| Formula | Space group | Method | E_form [eV per atom] |
|---|---|---|---|
| NbZr3Si4 | Pmmm, No. 47 | PET-OMat-S (machine-learned potential) | -0.50 |
| MnVOF5 | P31, No. 144 | PBE+U | -2.85 |
| V4Ni4SnSi3 | P-43m, No. 215 | MACE-MPA-0 (machine-learned potential) | -0.22 |
| Mn2AlAs3 | P-6m2, No. 187 | PET-OMat-S (machine-learned potential) | -0.14 |